{"compound": "Sn₂IrSr₂", "space_group": "C2/m, No. 12", "method": "r²SCAN", "colour CIELAB (L*)": 72, "colour CIELAB (a*)": 0.00, "colour CIELAB (b*)": 2, "colour CIELAB (C*)": 2}
{"compound": "Tl2HgNp3O12", "space_group": "C2/m", "system": "237Np Mössbauer spectrum", "method": "r²SCAN", "mean isomer shift against NpAl2 [mm/s]": -72}
{"compound": "Ba₂K₂O₃", "space_group": "C2/m, No. 12", "method": "HSE", "computed band gap [eV]": 2.26}
{"compound": "In2HfI6", "space_group": "R-3", "method": "r²SCAN+rVV10", "volume [Å³ per atom]": 39.8}
{"compound": "HfAl₂Ba₃O₈", "space_group": "P3̄m1, No. 164", "method": "r²SCAN", "volume [Å³ per atom]": 15.2}
{"compound": "RbSi₂O₅H", "space_group": "Pna2₁, No. 33", "method": "r²SCAN", "electrons per atom (filled shells, O 2p)": 5.2, "band centre from the valence band top (filled shells, O 2p) [eV]": -2.63}
{"compound": "Zr5Pb3Si", "space_group": "P63/mcm", "method": "r²SCAN", "interband ε2 (0.5 eV)": 41, "interband ε2 (0.75 eV)": 26, "interband ε2 (1 eV)": 22, "interband ε2 (1.25 eV)": 18, "interband ε2 (1.5 eV)": 23, "interband ε2 (2 eV)": 22}
{"compound": "Ag3GeTe4", "space_group": "I-42m", "method": "r²SCAN+rVV10", "states at the Fermi level per eV per atom of its element (Ag 4d)": 0.27, "states at the Fermi level per eV per atom of its element (Ge 4s)": 0.012, "states at the Fermi level per eV per atom of its element (Ge 4p)": 0.046, "states at the Fermi level per eV per atom of its element (Te 5s)": 0.005, "states at the Fermi level per eV per atom of its element (Te 5p)": 0.92}